When the second intermediate in the aqueous cleavage of the Si-As bond of SiF3-AsH2 (a cluster model of arsenic-doped silicon) by OH⁻ (3 further explicit waters, etchant at 1 mol/L, associative path; at this point: with the bond broken and a new group on the center) is calculated with ωB97M-V/SMD//B3LYP-D4, the central Si atomic charge (IAO) is 2.11 e, the net atomic charge of the leaving As from IAO population analysis is -0.70 e and the WBI(Si–O, new bond) is 0.89. When transition state no. 3 for aqueous Si-Ge bond cleavage of the SiGe cluster model Si(GeH3)2(OH)-GeH3 by HF2⁻ together with a NH4⁺ ion (3 further explicit waters, etchant at 1 mol/L, its parts already together, associative path; at this point: 2 H transfers) is calculated with ωB97M-V/SMD//B3LYP-D4, the central Si atomic charge (IAO) is 1.17 e and the net atomic charge of the leaving Ge from IAO population analysis is -0.13 e. When the third transition state of the Si-Ge bond rupture mechanism in the wet etching of SiGe by aqueous NH2O⁻ (cluster model Si(OH)3-GeH3) (3 further explicit waters, etchant at 1 mol/L, associative path; at this point: H transfer) is calculated with ωB97M-V/SMD//B3LYP-D4, the central Si atomic charge (IAO) is 1.90 e and the net atomic charge of the leaving Ge from IAO population analysis is -0.11 e. We ran ωB97M-V/SMD//B3LYP-D4 on the third intermediate in the aqueous cleavage of the Si-C bond of SiF3-C(SiH3)3 (a cluster model of SiC or SiCO) by F⁻ (3 further explicit waters, etchant at 1 mol/L, associative path; at this point: with the bond broken and a new group on the center) and found that its central Si atomic charge (IAO) is 2.10 e, its net atomic charge of the leaving C from IAO population analysis is -1.52 e and its WBI(Si–O, new bond) is 0.46. We ran ωB97M-V/SMD//B3LYP-D4 on the third transition state in the aqueous oxidation of the Si-Ge bond of Si(OH)3-Ge(SiH3)3 (a cluster model of SiGe) by HO2⁻ (3 further explicit waters, etchant at 1 mol/L, multistep oxidation; at this point: Ge-O forms and O-O breaks) and found that its central Si atomic charge (IAO) is 1.94 e and its net atomic charge of the leaving Ge from IAO population analysis is -0.57 e.